DFT results

1. CsCNSe (Pnma), (100) facet, 12.1 Å thick: PBEsol ionization potential (IP) 5.38 eV
2. YAgSnTe$_3$ (P2$_1$/m), (110) facet, 7.6 Å thick: PBEsol ionization potential (IP) 4.92 eV
3. low-temperature orthorhombic NaCN (Pmmn), (001) surface, 19.4 Å film: PBEsol ionization potential (IP) 7.06 eV
4. CdHg$_4$SSe$_4$ (Imm2), (010) facet, 4.3 Å thick: HSE06 ionization potential (IP) 5.92 eV
5. alpha-sodium monouranate, (100) facet, 14.2 Å thick: PBEsol+U+D3(BJ) ionization potential (IP) 5.90 eV
6. YCuSTe (P2$_1$/c), (010) facet, 3.7 Å thick: HISS+SOC ionization potential (IP) 5.12 eV
7. ZrBrCl (R3m), sheet, thickness of 4 layers: r2SCAN+D3(BJ) (remark: doubtful) ionization potential (IP) 4.20 eV
8. Sn4GeSSe9 (Cm), sheet, 2 layers: LDA (remark: doubtful) ionization potential (IP) 6.05 eV
9. MgV$_2$O$_2$F$_8$, neutral fluorine monovacancy (site 2 of 3) in a sheet, 26-atom host supercell: SOGGA ionization potential (IP) 6.21 eV
10. GdVO$_4$ (gadolinium vanadate), (100) film, about 7 Å thick, with selenium in place of the outermost oxygen: HSE06 ionization potential (IP) 6.09 eV
11. In$_6$TeS$_3$Se$_2$ (Cm), sheet, 1L nanosheet: rev-vdW-DF2 (remark: doubtful) ionization potential (IP) 6.04 eV
12. CsZnInP$_2$ (C2/m), (010) facet, 6.2 Å thick: LDA ionization potential (IP) 3.76 eV